{"formula": "gaseous Mo(CO)3(PF3)⁺", "case": "doublet, cation of: tricarbonyl(trifluorophosphine)molybdenum", "xc": "ωB97X-D3(BJ)", "Hirshfeld partial charge on molybdenum [e]": 0.54, "lowest Hirshfeld charge on any carbonyl ligand [e]": 0.05, "highest Hirshfeld charge on any carbonyl ligand [e]": 0.09, "Hirshfeld (stockholder) charge on the trifluorophosphane ligand [e]": 0.22, "Mo Hirshfeld spin population": 0.77, "Hirshfeld spin population per carbonyl ligand (minimum value)": 0.03}
{"formula": "gaseous Mo(PhEt)(CO)⁻", "case": "doublet, anion of: carbonyl(ethylbenzene)molybdenum", "xc": "ωB97X-D3(BJ)", "Hirshfeld partial charge on molybdenum [e]": 0.26, "Hirshfeld charge on the ethylbenzene ligand [e]": -0.80, "Hirshfeld fragment charge of CO [e]": -0.46, "Mo Hirshfeld spin population": 0.52, "Hirshfeld spin population on the ethylbenzene ligand": 0.06, "Hirshfeld spin population on the carbonyl ligand": 0.43}
{"formula": "gaseous MoCp2Cl⁻", "case": "singlet, anion of: chlorobis(cyclopentadienyl)molybdenum", "xc": "ωB97X-D3(BJ)", "Hirshfeld partial charge on molybdenum [e]": 0.35, "Hirshfeld charge per Cp ligand [e]": -0.47, "Hirshfeld partial charge on chlorine [e]": -0.42}
{"formula": "gaseous Mo(CO)3(PF3)⁻", "case": "doublet, anion of: tricarbonyl(trifluorophosphine)molybdenum", "xc": "ωB97X-D3(BJ)", "Hirshfeld partial charge on molybdenum [e]": 0.07, "lowest Hirshfeld charge on any carbonyl ligand [e]": -0.28, "highest Hirshfeld charge on any carbonyl ligand [e]": -0.26, "Hirshfeld (stockholder) charge on the trifluorophosphane ligand [e]": -0.27, "Mo Hirshfeld spin population": 0.51, "Hirshfeld spin population per carbonyl ligand (minimum value)": 0.03}
{"formula": "gaseous MoHF3⁻", "case": "quartet, anion of: trifluorohydridomolybdenum", "xc": "ωB97X-D3(BJ)", "Hirshfeld partial charge on molybdenum [e]": 0.42, "Hirshfeld partial charge on hydrogen [e]": -0.20, "Hirshfeld charge per F atom [e]": -0.41, "Mo Hirshfeld spin population": 2.65, "H Hirshfeld spin population": 0.04, "Hirshfeld spin population on each F atom": 0.11}
{"formula": "gaseous MoFCl4⁻", "case": "triplet, anion of: tetrachlorofluoromolybdenum", "xc": "ωB97X-D3(BJ)", "Hirshfeld partial charge on molybdenum [e]": 0.57, "Hirshfeld partial charge on fluorine [e]": -0.27, "least positive chlorine partial atomic charge (Hirshfeld) [e]": -0.40, "highest net charge on an individual chlorine atom from Hirshfeld population analysis [e]": -0.25, "Mo Hirshfeld spin population": 1.63, "F Hirshfeld spin population": 0.05}
{"formula": "gaseous MoS2⁺", "case": "doublet, cation of: molybdenum disulfide", "xc": "ωB97X-D3(BJ)", "Hirshfeld partial charge on molybdenum [e]": 0.90, "Hirshfeld charge per S atom [e]": 0.05, "Mo Hirshfeld spin population": 1.23, "Hirshfeld spin population on each S atom": -0.11}
{"formula": "gaseous Mo(OMe)3⁺", "case": "singlet, cation of: trimethoxomolybdenum", "xc": "ωB97X-D3(BJ)", "remark": "a ground state's spin is unsure", "Hirshfeld partial charge on molybdenum [e]": 0.83, "Hirshfeld charge summed over the atoms of a single methoxo ligand [e]": 0.06}
{"formula": "gaseous MoO2(NH2)⁻", "case": "singlet, anion of: amidodioxomolybdenum", "xc": "ωB97X-D3(BJ)", "Hirshfeld partial charge on molybdenum [e]": 0.31, "Hirshfeld charge per O atom [e]": -0.53, "amido ligand charge (Hirshfeld) [e]": -0.25}
{"formula": "gaseous MoO2(OiPr)⁺", "case": "singlet, cation of: isopropoxodioxomolybdenum", "xc": "ωB97X-D3(BJ)", "Hirshfeld partial charge on molybdenum [e]": 1.31, "Hirshfeld atomic charge of each terminal O bound to the Mo centre [e]": -0.23, "isopropoxide ligand charge (Hirshfeld) [e]": 0.16}
{"formula": "gaseous MoOCl(OEt)⁻", "case": "doublet, anion of: chloro(ethoxo)oxomolybdenum", "xc": "ωB97X-D3(BJ)", "Hirshfeld partial charge on molybdenum [e]": 0.27, "Hirshfeld charge q of the O atom bonded only to the central Mo [e]": -0.46, "Hirshfeld partial charge on chlorine [e]": -0.41, "Hirshfeld group charge q(OEt) [e]": -0.39, "Mo Hirshfeld spin population": 0.91, "Hirshfeld Nα − Nβ for the terminal O on the central Mo": -0.03}
{"formula": "gaseous MoO(OEt)⁺", "case": "triplet, cation of: ethoxooxomolybdenum", "xc": "ωB97X-D3(BJ)", "Hirshfeld partial charge on molybdenum [e]": 1.19, "Hirshfeld charge q of the O atom bonded only to the central Mo [e]": -0.23, "Hirshfeld group charge q(OEt) [e]": 0.05, "Mo Hirshfeld spin population": 1.91, "Hirshfeld Nα − Nβ for the terminal O on the central Mo": -0.03, "Hirshfeld spin population of the ethoxide ligand": 0.11}
{"formula": "gaseous MoCl3⁻", "case": "quintet, anion of: molybdenum trichloride", "xc": "ωB97X-D3(BJ)", "Hirshfeld partial charge on molybdenum [e]": 0.29, "least positive chlorine partial atomic charge (Hirshfeld) [e]": -0.44, "highest net charge on an individual chlorine atom from Hirshfeld population analysis [e]": -0.40, "Mo Hirshfeld spin population": 3.57, "lowest Hirshfeld atomic spin density among the Cl atoms": 0.14, "maximum Hirshfeld Nα − Nβ on one Cl atom": 0.15}
{"formula": "gaseous MoCpMe2⁺", "case": "triplet, cation of: (cyclopentadienyl)dimethylmolybdenum", "xc": "ωB97X-D3(BJ)", "remark": "a ground state's spin is unsure", "Hirshfeld partial charge on molybdenum [e]": 0.77, "Cp ligand charge (Hirshfeld) [e]": 0.33, "least positive partial charge on a single methyl ligand from Hirshfeld population analysis [e]": -0.08, "most positive methyl ligand charge (Hirshfeld) [e]": -0.02, "Mo Hirshfeld spin population": 1.79, "total Hirshfeld spin population of the C5H5 fragment": 0.13}
{"formula": "gaseous Mo(EtCp)(CO)2⁻", "case": "singlet, anion of: dicarbonyl(ethylcyclopentadienyl)molybdenum", "xc": "ωB97X-D3(BJ)", "Hirshfeld partial charge on molybdenum [e]": 0.26, "net charge on the EtCp moiety from Hirshfeld population analysis [e]": -0.45, "sum of the C and O Hirshfeld charges in each carbonyl ligand [e]": -0.40}
{"formula": "gaseous Mo(NtBu)2Me2⁻", "case": "doublet, anion of: bis(tert-butylimido)dimethylmolybdenum", "xc": "ωB97X-D3(BJ)", "Hirshfeld partial charge on molybdenum [e]": 0.59, "Hirshfeld charge on each tert-butylimido ligand [e]": -0.48, "net charge on each methyl ligand from Hirshfeld population analysis [e]": -0.32, "Mo Hirshfeld spin population": 0.85, "Hirshfeld spin population on each tert-butylimido ligand": 0.01, "Hirshfeld Nα − Nβ for each methyl ligand": 0.06}
{"formula": "gaseous MoO2Cl(OH)⁻", "case": "doublet, anion of: chloro(hydroxo)dioxomolybdenum", "xc": "ωB97X-D3(BJ)", "Hirshfeld partial charge on molybdenum [e]": 0.69, "Hirshfeld atomic charge of each terminal O bound to the Mo centre [e]": -0.48, "Hirshfeld partial charge on chlorine [e]": -0.39, "q_Hirshfeld(OH) [e]": -0.33, "Mo Hirshfeld spin population": 0.82, "Hirshfeld spin population per terminal O on the central Mo": 0.03}
{"formula": "gaseous Mo(EtCp)(NO)⁺", "case": "doublet, cation of: (ethylcyclopentadienyl)(nitrosyl)molybdenum", "xc": "ωB97X-D3(BJ)", "Hirshfeld partial charge on molybdenum [e]": 0.66, "net charge on the EtCp moiety from Hirshfeld population analysis [e]": 0.45, "Hirshfeld charge on the nitrosyl ligand [e]": -0.10, "Mo Hirshfeld spin population": 1.39, "Hirshfeld spin population on the ethylcyclopentadienyl ligand": 0.15, "Hirshfeld spin population on the nitrosyl ligand": -0.55}
{"formula": "gaseous MoCp2Br2⁻", "case": "doublet, in loosely held pieces, anion of: dibromobis(cyclopentadienyl)molybdenum", "xc": "ωB97X-D3(BJ)", "Hirshfeld partial charge on molybdenum [e]": 0.47, "least positive bromine partial atomic charge (Hirshfeld) [e]": -0.73, "highest net charge on an individual bromine atom from Hirshfeld population analysis [e]": -0.33, "Mo Hirshfeld spin population": 0.76, "lowest Hirshfeld atomic spin density among the Br atoms": 0.00, "maximum Hirshfeld Nα − Nβ on one Br atom": 0.08}
{"formula": "gaseous MoCl5(NCO)", "case": "name: pentachloro(isocyanato)molybdenum", "xc": "ωB97X-D3(BJ)", "Hirshfeld partial charge on molybdenum [e]": 0.79, "least positive chlorine partial atomic charge (Hirshfeld) [e]": -0.16, "highest net charge on an individual chlorine atom from Hirshfeld population analysis [e]": -0.13, "Hirshfeld charge on the isocyanato ligand [e]": -0.12}
{"formula": "gaseous Mo(CO)4(N2)⁺", "case": "doublet, cation of: tetracarbonyl(dinitrogen)molybdenum", "xc": "ωB97X-D3(BJ)", "Hirshfeld partial charge on molybdenum [e]": 0.50, "lowest Hirshfeld charge on any carbonyl ligand [e]": 0.06, "highest Hirshfeld charge on any carbonyl ligand [e]": 0.09, "Hirshfeld charge on the dinitrogen ligand [e]": 0.17, "Mo Hirshfeld spin population": 0.73, "Hirshfeld spin population per carbonyl ligand (minimum value)": 0.03}
{"formula": "gaseous MoO2(NEtMe)⁺", "case": "singlet, cation of: (ethylmethylamido)dioxomolybdenum", "xc": "ωB97X-D3(BJ)", "Hirshfeld partial charge on molybdenum [e]": 1.15, "least positive oxygen partial atomic charge (Hirshfeld) [e]": -0.27, "highest net charge on an individual oxygen atom from Hirshfeld population analysis [e]": -0.25, "q_Hirshfeld(NEtMe) [e]": 0.38}
{"formula": "gaseous MoOI2⁻", "case": "doublet, anion of: diiodooxomolybdenum", "xc": "ωB97X-D3(BJ)", "Hirshfeld partial charge on molybdenum [e]": 0.18, "Hirshfeld partial charge on oxygen [e]": -0.39, "Hirshfeld charge per I atom [e]": -0.39, "Mo Hirshfeld spin population": 0.92, "O Hirshfeld spin population": -0.03, "Hirshfeld spin population on each I atom": 0.06}
{"formula": "gaseous MoCp2(OH)⁺", "case": "singlet, cation of: bis(cyclopentadienyl)(hydroxo)molybdenum", "xc": "ωB97X-D3(BJ)", "Hirshfeld partial charge on molybdenum [e]": 0.60, "Hirshfeld charge per Cp ligand [e]": 0.26, "q_Hirshfeld(OH) [e]": -0.12}
{"formula": "gaseous MoMe(CO)3", "case": "name: tricarbonyl(methyl)molybdenum", "xc": "ωB97X-D3(BJ)", "Hirshfeld partial charge on molybdenum [e]": 0.47, "Hirshfeld charge on the CH₃ ligand [e]": -0.17, "sum of the C and O Hirshfeld charges in each carbonyl ligand [e]": -0.10, "Mo Hirshfeld spin population": 0.40, "Hirshfeld spin population on the methyl ligand": 0.16, "Hirshfeld spin per CO": 0.15}
{"formula": "gaseous MoBr2(CO)2", "case": "name: dibromodicarbonylmolybdenum", "xc": "ωB97X-D3(BJ)", "Hirshfeld partial charge on molybdenum [e]": 0.46, "Hirshfeld charge per Br atom [e]": -0.20, "sum of the C and O Hirshfeld charges in each carbonyl ligand [e]": -0.03, "Mo Hirshfeld spin population": 1.26, "Hirshfeld spin population on each Br atom": 0.18, "Hirshfeld spin per CO": 0.18}
{"formula": "gaseous Mo(C4H6)(CO)3", "case": "name: (butadiene)tricarbonylmolybdenum", "xc": "ωB97X-D3(BJ)", "Hirshfeld partial charge on molybdenum [e]": 0.33, "Hirshfeld charge on the butadiene ligand [e]": -0.03, "lowest Hirshfeld charge on any carbonyl ligand [e]": -0.16, "highest Hirshfeld charge on any carbonyl ligand [e]": -0.07}
{"formula": "gaseous Mo(allyl)⁺", "case": "quintet, cation of: (allyl)molybdenum", "xc": "ωB97X-D3(BJ)", "Hirshfeld partial charge on molybdenum [e]": 0.82, "Hirshfeld partial charge on the allyl moiety [e]": 0.18, "Mo Hirshfeld spin population": 3.80, "Hirshfeld spin population on the allyl ligand": 0.20}
{"formula": "gaseous MoCl2(OH)", "case": "name: dichloro(hydroxo)molybdenum", "xc": "ωB97X-D3(BJ)", "Hirshfeld partial charge on molybdenum [e]": 0.61, "Hirshfeld charge per Cl atom [e]": -0.23, "q_Hirshfeld(OH) [e]": -0.16, "Mo Hirshfeld spin population": 2.69, "Hirshfeld spin population on each Cl atom": 0.11, "integrated spin density on the OH ligand (Hirshfeld partitioning)": 0.08}
{"formula": "gaseous MoCp(CO)3", "case": "name: tricarbonyl(cyclopentadienyl)molybdenum", "xc": "ωB97X-D3(BJ)", "Hirshfeld partial charge on molybdenum [e]": 0.32, "Cp ligand charge (Hirshfeld) [e]": -0.02, "lowest Hirshfeld charge on any carbonyl ligand [e]": -0.11, "highest Hirshfeld charge on any carbonyl ligand [e]": -0.10, "Mo Hirshfeld spin population": 0.60, "total Hirshfeld spin population of the C5H5 fragment": 0.08}
{"formula": "gaseous MoO⁻", "case": "quartet, anion of: molybdenum monoxide", "xc": "ωB97X-D3(BJ)", "remark": "a ground state's spin is unsure", "Hirshfeld partial charge on molybdenum [e]": -0.50, "Hirshfeld partial charge on oxygen [e]": -0.50, "Mo Hirshfeld spin population": 2.95, "O Hirshfeld spin population": 0.05}
{"formula": "gaseous MoS", "case": "name: molybdenum monosulfide", "xc": "ωB97X-D3(BJ)", "Hirshfeld partial charge on molybdenum [e]": 0.34, "Hirshfeld partial charge on sulfur [e]": -0.34, "Mo Hirshfeld spin population": 4.05, "S Hirshfeld spin population": -0.05}